Crystal & Case & Theory & Remark & Dissociation energy at 0 K [eV] \\
\hline
gas-phase dissociation SnMe3(iPr)⁺ → SnMe2(iPr) + CH3⁺ & - & ωB97M-V//ωB97X-D3(BJ) & not checked against measurements & 4.93 \\
gas-phase dissociation NiH(dmap)⁻ → Ni(dmap) + H⁻ & dmap: 1-dimethylamino-2-propoxo & ωB97M-V//ωB97X-D3(BJ) & not checked against measurements & 2.92 \\
gas-phase dissociation HfCl3(dmp)⁺ → HfCl3⁺ + dmp & dmp: 3-dimethylaminopropyl & ωB97M-V//ωB97X-D3(BJ) & not checked against measurements & 3.98 \\
elimination of a neutral H atom from gaseous CHF$_2$CHF$_2$⁻ (a loosely bound anionic complex) to form CHF$_2$CF$_2$⁻ & parent molecule: 1,1,2,2-tetrafluoroethane & ωB97M-V//ωB97X-D3(BJ) & not checked against measurements; the ion is at best metastable & 2.21 \\
CF$_3$COF⁺ → CF$_2$CFO⁺ + F (gas phase) & parent molecule: trifluoroacetyl fluoride & ωB97M-V//ωB97X-D3(BJ) & not checked against measurements & 2.25 \\
anion dissociation (SeHF⁻ → SeH + F⁻, gas phase) & - & ωB97M-V//ωB97X-D3(BJ) & not checked against measurements & 1.04 \\
anion dissociation (SiF(NH$_2$)⁻ → Si(NH$_2$) + F⁻, gas phase) & - & ωB97M-V//ωB97X-D3(BJ) & not checked against measurements; the ion is at best metastable & 2.66 \\
gas-phase dissociation HfCp2(NH2)⁺ → HfCp(NH2)⁺ + Cp & - & ωB97M-V//ωB97X-D3(BJ) & not checked against measurements & 5.37 \\
NH$_2$⁺ formation by elimination of neutral WF$_5$ from gas-phase WF$_5$(NH$_2$)⁺ & - & ωB97M-V//ωB97X-D3(BJ) & not checked against measurements & 4.06 \\
gas-phase dissociation Mo(NtBu)Br⁻ → MoBr + NtBu⁻ & - & ωB97M-V//ωB97X-D3(BJ) & not checked against measurements & 5.58 \\
gas-phase dissociation Hf(OMe)⁺ → Hf + OCH3⁺ (rearranged) & - & ωB97M-V//ωB97X-D3(BJ) & not checked against measurements; an atom's spin-orbit lowering may be too small & 6.21 \\
the gas-phase dissociation IrCl3Br⁺ → IrCl2Br⁺ + Cl & - & ωB97M-V//ωB97X-D3(BJ) & not checked against measurements; a ground state's spin is unsure & 2.41 \\
gas-phase dissociation TaCl(NMe2)⁻ → TaCl + NMe2⁻ & - & ωB97M-V//ωB97X-D3(BJ) & not checked against measurements; a ground state's spin is unsure & 4.42 \\
gas-phase dissociation CoCl(tmeda)⁺ → CoCl⁺ + tmeda & tmeda: tetramethylethylenediamine & ωB97M-V//ωB97X-D3(BJ) & not checked against measurements & 5.39 \\
anion dissociation (NbCl$_2$⁻ → NbCl + Cl⁻, gas phase) & - & ωB97M-V//ωB97X-D3(BJ) & not checked against measurements; a ground state's spin is unsure & 2.89 \\
gas-phase dissociation SH(OEt)⁺ → S(OEt) + H⁺ & - & ωB97M-V//ωB97X-D3(BJ) & not checked against measurements & 8.05 \\
gas-phase dissociation InMe2(Me-amd)⁺ → InMe2 + Me-amd⁺ (rearranged) & Me-amd: N,N'-dimethylacetamidinato & ωB97M-V//ωB97X-D3(BJ) & not checked against measurements & 4.66 \\
the gas-phase dissociation Ga(NEt2)⁺ → Ga⁺ + NEt2 & - & ωB97M-V//ωB97X-D3(BJ) & not checked against measurements & 1.76 \\
the gas-phase dissociation Mo(PhEt)(CO)⁻ → Mo(PhEt)⁻ + CO & PhEt: ethylbenzene & ωB97M-V//ωB97X-D3(BJ) & not checked against measurements & 2.08 \\
CoH(CO)$_3$⁺ → Co(CO)$_3$⁺ + H (gas phase) & - & ωB97M-V//ωB97X-D3(BJ) & not checked against measurements; unsure, as CCSD(T) disagrees; the double hybrid and the other functionals disagree & 1.89 \\
the gas-phase dissociation GeFCl3⁻ → GeFCl2⁻ + Cl & - & ωB97M-V//ωB97X-D3(BJ) & not checked against measurements & 1.89 \\
the gas-phase dissociation NbMe3⁺ → NbMe2 + CH3⁺ & - & ωB97M-V//ωB97X-D3(BJ) & not checked against measurements & 6.13 \\
gas-phase dissociation TiCpMe3⁺ (rearranged) → TiCpMe2 + CH3⁺ & - & ωB97M-V//ωB97X-D3(BJ) & not checked against measurements & 5.74 \\
gas-phase dissociation VMe3⁻ → VMe2⁻ + CH3 & - & ωB97M-V//ωB97X-D3(BJ) & not checked against measurements & 2.81 \\
gas-phase dissociation HfCl2(OMe)⁺ → HfCl2 + OCH3⁺ (rearranged) & - & ωB97M-V//ωB97X-D3(BJ) & not checked against measurements & 5.14 \\
the gas-phase dissociation WO2Me⁻ → W(O)Me + O⁻ & - & ωB97M-V//ωB97X-D3(BJ) & not checked against measurements & 7.84 \\
the gas-phase dissociation SiH2BrI⁺ → SiH2I + Br⁺ & - & ωB97M-V//ωB97X-D3(BJ) & not checked against measurements & 5.90 \\
the gas-phase dissociation MoO2Cl2(OMe2)⁻ (in loosely held pieces) → MoOCl2(OMe2)⁻ (as loosely held pieces) + O & - & ωB97M-V//ωB97X-D3(BJ) & not checked against measurements & 6.37 \\
gas-phase dissociation SiCpCl3⁺ → SiCl3 + Cp⁺ & - & ωB97M-V//ωB97X-D3(BJ) & not checked against measurements & 3.16 \\
anion dissociation (ReBr$_3$⁻ → ReBr$_2$⁻ + Br, gas phase) & - & ωB97M-V//ωB97X-D3(BJ) & not checked against measurements & 2.87 \\
gas-phase dissociation SiF3(OMe)⁺ → SiF2(OMe) + F⁺ & - & ωB97M-V//ωB97X-D3(BJ) & not checked against measurements & 13.34 \\
the gas-phase dissociation CrO2Cl⁻ → CrOCl + O⁻ & - & ωB97M-V//ωB97X-D3(BJ) & not checked against measurements; unsure, as CCSD(T) disagrees; the double hybrid and the other functionals disagree & 6.32 \\